Crystal  Case  Theory  Remark  Result
outward N diffusion at Al-terminated θ-CuAl2(001)  N overlayer of areal density 9.6 nm⁻² (7 atoms per cell), most weakly held atom rising from its optimal site 2.15 to 5 Å beneath the surface to its optimal site no more than 2.15 Å beneath it, remainder left adsorbed  RPBE on rescaled rev-vdW-DF2 geometries  not checked against measurements; the layer reconstructs the surface, and other reconstructions may be lower; a whole plane shifted sideways, so it may depend on the slab's size; metastable, as a structure with another adatom moved lies lower; a lower minimum on the inner side makes the barrier from there higher; the saddle leads to a state with another adatom moved  overall energy barrier without zero-point correction 1.08 eV
five-coordinate site of GaF3(01-12)  ligand transfer F* + AlCl(CH3)2 → CH3* + AlFCl(CH3), which hands CH3 to a top Ga atom (originally bonded to 5 F), 2.01 nm² slab cell  rev-vdW-DF2//r2SCAN+rVV10  r2SCAN+rVV10 missed its lab check on barriers; a more strongly bound state lies off this path  E_a,overall (largest rise from any state to a later one, incl. desorption) 1.95 eV